{"compound": "diamond (carbon)", "system": "pair made of a substitutional beryllium impurity and a substitutional beryllium impurity, charge +1, spin 1/2, about Cs symmetry, nucleus: Be with 6 C at 1.60 to 1.97 Å and 1 Be at 1.84 Å, part of the defect, 3.22 Å from the atom with the most spin", "method": "HSE06", "isotropic hyperfine coupling constant for ⁹Be [MHz]": 0.20, "axial component b of the beryllium-9 hyperfine tensor (A∥ = A_iso + 2b) [MHz]": -1.06, "e²qQ/h (⁹Be) [MHz]": 1.75, "EFG asymmetry parameter η": 0.39, "net spin within the atom's Voronoi cell [electrons]": 0.017, "net p-electron spin within the atom's projector augmented-wave sphere [electrons]": 0.019}
{"compound": "h-BN", "space_group": "P63/mmc", "system": "Be on B's site next to N on B's site, at the measured lattice, charge 0, spin 1/2, about Cs symmetry, nucleus: Be with 3 N at 1.53 to 1.59 Å, part of the defect, 2.55 Å from the atom with the most spin", "method": "r²SCAN on HSE06 geometries", "isotropic hyperfine coupling constant for ⁹Be [MHz]": 1.20, "axial component b of the beryllium-9 hyperfine tensor (A∥ = A_iso + 2b) [MHz]": -0.48, "e²qQ/h (⁹Be) [MHz]": 2.22, "net spin within the atom's Voronoi cell [electrons]": 0.010}